DFT results

At the DD-PBE0 on HSE06 geometries level, substitutional Au on the Si site (Au_Si) in β-trisilicon tetranitride (charge -2, spin 1/2, about C1 symmetry, nucleus: N with 2 Si at 1.66 to 1.67 Å and 1 Au at 2.09 Å, 2.09 Å from the atom with the most spin) shows an isotropic ¹⁴N hfcc of 52.6 MHz, a ¹⁴N dipolar HFCC A_dip (A∥ = A_iso + 2A_dip) of 13.0 MHz, a ¹⁴N NQCC of -3.00 MHz and a site spin magnetisation (Voronoi-cell integration) of 0.256 electrons.